DFT results

r²SCAN predicts that MgLaSn (I4/mmm, No. 139) has an ab-plane electron-phonon resistivity at 300 K of 66.67 μΩ·cm, a ρph(300 K) along c of 89.28 μΩ·cm, an electron-phonon coupling strength λ of 0.310 and a mean free path le of conduction electrons at 300 K of 5.108 nm.